Computed values

Q: What does r²SCAN give for Cr₂InSi [P4/nmm, no. 129]?
A: The ΔHf is 0.08 eV atom⁻¹.

Task: estimate the HSE result for VO₂ [Pca2₁, no. 29].
Answer: total magnetic moment per atom 0.33 Bohr magnetons per atom

Task: estimate the r2SCAN+rVV10 result for InC₂ [P2₁/m, no. 11].
Answer: ΔHf 0.02 eV atom⁻¹

Q: What does r²SCAN give for Cs₅KAsI₃ [P2₁/c, no. 14]?
A: The ΔHf is -1.22 eV atom⁻¹.

Q: What does r2SCAN+rVV10 give for MoCoP4 [P21212]?
A: The ΔHf is -0.35 eV atom⁻¹.

Q: What does r²SCAN give for Mn2Fe3Co7Ga2 [R-3m]?
A: The B0 is 194 GPa.

Q: What does r²SCAN give for MgS [P42/mmc]?
A: The density ρ is 2.03 g cm⁻³, the energy relative to the most stable decomposition products is 444 meV atom⁻¹ and the cohesive energy is 3.57 eV atom⁻¹.
In the lab, MgS (Fm-3m) shows a density of 2.68 g/cm³ (pycnometry) and a cohesive energy of 4 eV per atom (from formation heats).

Task: estimate the r2SCAN+rVV10 result for CoMnSe₃ [Pmn2₁, no. 31] (remark: the magnetic order is undecided).
Answer: maximum local magnetic moment 4.23 μ_B, magnetisation μ0M 0.00 T, magnitude of the spin polarization at the Fermi level 0.00 % and E(lowest non-FM order) − E(FM) -109 meV per magnetic atom